Simulation summary

Compound & Symmetry & Theory & Calculated band gap [eV] \\
\hline
indium gallium aluminum nitride InGa₂Al₂N₅ & #44 & PBEsol0 & 3.81 \\